Formula; Case; Functional; Remark; Result
HfO2(-111) (monoclinic, hydroxylated, 2.3 terminal OH nm⁻² + 2.3 bridging OH nm⁻²); "C atom (in C3H9HfNO; bonded to 3 H and N) of the adsorbed product of the step (O)2Hf(NEtMe)2* + H2O → (O)2Hf(NEtMe)(OH)* + HNEtMe (earlier: Hf(NEtMe)4 binds at O-H and loses NEtMe as HNEtMe, then the grafted group loses NEtMe as HNEtMe to another O-H), coverage = 0.76/nm2"; r2SCAN ΔSCF on r2SCAN+rVV10 geometries; "its lab check passed, but had no case like this; the product may have lower forms"; EB(C 1s) (adsorbate-free surface E_vac = 0, calibrated to one experimental line) 290.61 eV
α-cristobalite SiO2(101) slab with single (Q3) silanols at a coverage of 4.9 nm⁻²; "C atom (in C11H24N3Zr; bonded to H, 2 C and Zr; one of 5 alike) of reacted ZrCp(NMe2)3 (turned into C11H24N3Zr (with H from the slab, on O)), coverage = 0.61/nm2"; PBEsol ΔSCF on r2SCAN+rVV10 geometries; "its lab check passed, but had no case like this; other products may be lower"; EB(C 1s) (adsorbate-free surface E_vac = 0, calibrated to one experimental line) 290.40 eV
clean W(110) surface; "C atom (in CH3; bonded to 3 H, and to 3 W of the surface; one of 2 alike) of reacted HfCp2Me2 (split into C10H10Hf (on W) and 2 × CH3 (on W)), coverage = 0.88/nm2"; r2SCAN ΔSCF on r2SCAN+rVV10 geometries; "its lab check passed, but had no case like this; other products may be lower"; C 1s core-electron binding energy (CEBE) from EF on a scale anchored to one measured line 284.37 eV
fully oxygen-covered TiN(111), with the O adatoms extending the N sublattice and a third of them carrying H; C atom (bonded to 2 C and O) of intact adsorbed hexafluoroacetylacetone (enol), coverage = 1.08/nm2; r2SCAN ΔSCF on r2SCAN+rVV10 geometries; "its lab check passed, but had no case like this; an idealized termination; a bond of the surface opens"; C 1s core-electron binding energy (CEBE) from EF on a scale anchored to one measured line 286.12 eV
non-crystalline InGaZnO4 carrying 6.9 OH per nm² of surface; "C atom (in CH4GaO; bonded to 3 H and Ga) of the adsorbed product of the step O-GaMe2* + H2O → O-GaMe(OH)* + CH4 (earlier: GaMe3 binds at O-H and loses Me as CH4), coverage = 0.86/nm2"; HSE06 ΔSCF on r2SCAN+rVV10 geometries; "its lab check passed, but had no case like this; one small patch, and a learned potential made the glass; the surface is metastable, as it has a lower form; the product may have lower forms"; EB(C 1s) (adsorbate-free surface E_vac = 0, calibrated to one experimental line) 289.52 eV
O(2×1)/Mo(110) with threefold-hollow adsorption at θ_O = 0.5; "C atom (bonded to 3 F and C; one of 2 alike) of intact adsorbed hexafluoroacetylacetone (enol), coverage = 0.89/nm2"; PBEsol ΔSCF on r2SCAN+rVV10 geometries; "its lab check passed, but had no case like this; at best metastable, as a reacted form is lower"; C 1s core-electron binding energy (CEBE) from EF on a scale anchored to one measured line 291.49 eV
hydroxyl-terminated α-Al2O3(0001) at a bridging OH coverage of 15.3 nm⁻²; "C atom (in C4H10AlO; bonded to H, O and 2 C) of the adsorbed product of the step O-H* + AlMe2(OiPr) → O-AlMe(OiPr)* + CH4, coverage = 0.73/nm2"; PBEsol ΔSCF on r2SCAN+rVV10 geometries; "its lab check passed, but had no case like this; the product may have lower forms"; EB(C 1s) (adsorbate-free surface E_vac = 0, calibrated to one experimental line) 290.49 eV
Ru(0001) surface with a 1/4 ML p(2×2) oxygen adlayer in hcp hollow sites; "C atom (bonded to H, C and N; C-C 1.36 Å, C-N 1.37 Å) of intact adsorbed imidazole, coverage = 0.99/nm2"; PBEsol ΔSCF on r2SCAN+rVV10 geometries; "its lab check passed, but had no case like this; the hole is probably overscreened in this small cell"; C 1s core-electron binding energy (CEBE) from EF on a scale anchored to one measured line 285.82 eV
RuAl(110) (clean surface); "C atom (in CO; bonded to O, and to Ru of the surface) of reacted Co(CO)3(NO) (split into C2CoNO3 (on Al and Ru) and CO (on Ru)), coverage = 1.00/nm2"; PBEsol ΔSCF on r2SCAN+rVV10 geometries; "its lab check passed, but had no case like this; other products may be lower"; C 1s core-electron binding energy (CEBE) from EF on a scale anchored to one measured line 285.70 eV
H-terminated Si(111) (one H per top-layer Si atom); "C atom (in C2H5O2; bonded to H, 2 O and C) of reacted acetic acid (turned into C2H5O2 (with H from the slab, on Si)), coverage = 0.87/nm2"; r2SCAN ΔSCF on r2SCAN+rVV10 geometries; other products may be lower; EB(C 1s) (adsorbate-free surface E_vac = 0, calibrated to one experimental line) 292.65 eV
hydroxylated (111) surface of bixbyite-type In2O3 with a bridging OH coverage of 3.4 nm⁻²; "C atom (in C3H9Si; bonded to 3 H and Si; one of 3 alike) of the adsorbed product of the step O-H* + SiMe3(NMe2) → O-SiMe3* + HNMe2, coverage = 0.56/nm2"; PBEsol ΔSCF on r2SCAN+rVV10 geometries; "its lab check passed, but had no case like this; the product may have lower forms"; EB(C 1s) (adsorbate-free surface E_vac = 0, calibrated to one experimental line) 288.48 eV